With r2SCAN+rVV10//rev-vdW-DF2, we obtain for the reaction Al(C2H5)* + H* → Al* + C2H6* on Al-terminated γ-TiAl(110) (remark: this method puts whole depositions too far uphill; the slab's lower magnetic state isn't used) a reaction energy for separately adsorbed reactants and products of 1.05 eV.

With RPBE//rev-vdW-DF2, we obtain for the reaction TaH3Cp2* + H* → TaH3(Cp)* + CpH* on Si-terminated TaSi2(10-12) (remark: this method puts whole depositions too far uphill; the surface itself rearranges) a reaction energy for separately adsorbed reactants and products of -0.75 eV.

With rev-vdW-DF2, we obtain for the reaction SiCH3* + H* → CH4* + Si* on Si-terminated ZrSi2(021) (axes c < a < b) (remark: not checked against measurements) a reaction energy for separately adsorbed reactants and products of 0.59 eV.

With rev-vdW-DF2//r2SCAN+rVV10, we obtain for the etch step (*N)2(*NH)Si(SH) + HF(g) → (*N)2SiF(SH) + *NH2 (HF breaking the Si-N back bond (to *NH)) on (0001)-oriented β-Si₃N₄ covered by NH₂ and NH species at respective areal densities of 6.0 and 6.0 per nm² (in-plane cell area of 1.50 nm²) (remark: not checked against measurements; other bonds change too) a ΔE_rxn (separated reactants → product, best site found) of 1.24 eV.

With r2SCAN+rVV10, we obtain for the etch step (*Br)2(*O)2HfBr2 → the surface without it + HfBr4(g) (HfBr4 leaving; once the site has reacted with 4 HBr) on pristine amorphous HfO₂ surface (cell area 1.19 nm²) (remark: not checked against measurements; one patch of a glass that a learned potential made; other bonds change too) a ΔE to the separated products of 2.34 eV and an energy to desorb the gaseous product of 1.98 eV.

With optB88-vdW//rev-vdW-DF2, we obtain for the reaction Al(dmap)Cl* → Al(dmap)* + Cl* on Al/Ni-terminated NiAl(110) (dmap: 1-dimethylamino-2-propoxide) (remark: this method puts whole depositions too far uphill) a reaction energy for separately adsorbed reactants and products of 1.01 eV.

With optB88-vdW//rev-vdW-DF2, we obtain for the dissociation of BHOCH(CH₂N(CH₃)₂)(CH₃)* into BOCH(CH₂N(CH₃)₂)(CH₃)* and H* on Ni(111) (remark: not checked against measurements) a reaction energy for separately adsorbed reactants and products of -0.39 eV.

With rev-vdW-DF2, we obtain for the dissociation of adsorbed Mo(CH₃C(O)CHC(CH₂)O)(acac) into Mo(acac)* and CH₃C(O)CHC(CH₂)O* on Mo(321) (acac: acetylacetonate) (remark: this method puts whole depositions too far uphill) a reaction energy for separately adsorbed reactants and products of -0.58 eV.

Calculations on Al(CH₃O)I₂(ads) → Al(CH₃O)I(ads) + I(ads) on Al-terminated Al₃Ta(110) with r2SCAN+rVV10//rev-vdW-DF2 (remark: this method puts whole depositions too far uphill) yield a reaction energy for separately adsorbed reactants and products of 0.53 eV.

With RPBE//r2SCAN+rVV10, we obtain for the reaction Cl* + H* → HCl(g) (recombinative desorption) at an atom of a step's edge and a top atom bonded to it (C-Cl and Si-H) on otherwise H-terminated 4H-SiC(0001) with bilayer steps (surface supercell of 2.62 nm²) (remark: not checked against measurements; other bonds change too; the surface rearranged as it relaxed) an E_rxn to fully separated products of 1.15 eV.

With optB88-vdW//r2SCAN+rVV10, we obtain for the reaction Ru(EtCp)(dmpd) → Ru(EtCp)* + dmpd* (Ru(EtCp)(dmpd) = (2,4-dimethylpentadienyl)(ethylcyclopentadienyl)ruthenium) on pristine TiN(100) (supercell area of 1.16 nm²) (remark: not checked against measurements) a reaction energy with the products still adsorbed and the surface annealed, referenced to the separated reactants of -1.16 eV.

Calculations on the reaction O-H* + Ru(EtCp)(dmpd) → O-Ru(EtCp)* + Hdmpd (Ru(EtCp)(dmpd) = (2,4-dimethylpentadienyl)(ethylcyclopentadienyl)ruthenium) at a full inhibitor layer of (dimethylamino)trimethylsilane (bound by SiMe3(NMe2) + H* → SiC3H9* + C2H7N; 2.8 per nm²), less one molecule per cell, on a-SiO₂ (4.1 OH/nm²) (supercell area of 1.45 nm²) with HSE06-D3(BJ)//r2SCAN+rVV10 (remark: not checked against measurements; one patch of a glass that a learned potential made; the slab has a lower form) yield a reaction energy with the products still adsorbed, referenced to the separated reactants of 0.21 eV and a reaction energy from the separated reactants to the separated products of 1.31 eV.